{"compound": "Mg2Zn5S7", "space_group": "No. 160", "system": "Cd at the Mg position (Cd(Mg)) (site 2 of 2), site fraction 1/6", "method": "rev-vdW-DF2", "remark": "doubtful: it includes the strain energy of another functional's geometry", "substitution energy E_sub [eV]": 1.8}
{"compound": "FeB", "space_group": "No. 63", "system": "Li at the Fe position (Li(Fe)), site fraction 1/12", "method": "HSE06 hybrid DFT", "remark": "doubtful", "substitution energy E_sub [eV]": 0.7}
{"compound": "Ni3GeS4", "space_group": "No. 121", "system": "Sb at the Ni position (Sb(Ni)) (site 1 of 2), site fraction 1/12", "method": "rev-vdW-DF2", "remark": "doubtful: it includes the strain energy of another functional's geometry", "substitution energy E_sub [eV]": 1.9}
{"compound": "VCo7", "space_group": "P-6m2", "system": "Pt substituting for Co (site 2 of 3), 1 in 21", "method": "GGA-PBEsol", "remark": "doubtful", "substitution energy E_sub [eV]": -0.3}
{"compound": "AgCuHgGeTe4", "space_group": "No. 82", "system": "Ga at the Ge position (Ga(Ge)), site fraction 1/4", "method": "HSE06 hybrid DFT", "substitution energy E_sub [eV]": -0.5}
{"compound": "Rh2NiZn4", "space_group": "No. 139", "system": "Al at the Zn position (Al(Zn)), site fraction 1/16", "method": "PET-MAD-S 1.6 (machine-learned potential)", "substitution energy E_sub [eV]": -1.0}
{"compound": "PtPd12In3", "space_group": "No. 123", "system": "Hg at the In position (Hg(In)) (site 1 of 2), site fraction 1/6", "method": "mBEEF", "substitution energy E_sub [eV]": 1.5}
{"compound": "BaSi2", "space_group": "No. 191", "system": "Zn at the Si position (Zn(Si)), site fraction 1/24", "method": "DFT-LDA", "remark": "doubtful: it includes the strain energy of another functional's geometry", "substitution energy E_sub [eV]": -0.5}
{"compound": "MgZrAuAg", "space_group": "No. 216", "system": "Ta at the Zr position (Ta(Zr)), site fraction 1/8", "method": "GGA-PBEsol", "substitution energy E_sub [eV]": 1.6}
{"compound": "IrIn3", "space_group": "No. 136", "system": "Ag at the In position (Ag(In)) (8-fold site), site fraction 1/24", "method": "BEEF-vdW", "remark": "doubtful: it includes the strain energy of another functional's geometry", "substitution energy E_sub [eV]": -0.1}
{"compound": "ilmenite-type CaSnO3", "system": "Pt at the Ca position (Pt(Ca)), site fraction 1/6", "method": "MACE-MPA-0+D3(BJ) (machine-learned potential)", "substitution energy E_sub [eV]": 8.2}
{"compound": "Ti2Co3Ni", "space_group": "R-3m", "system": "Sc substituting for Ti, 1 in 8", "method": "r2SCAN meta-GGA", "substitution energy E_sub [eV]": -2.4}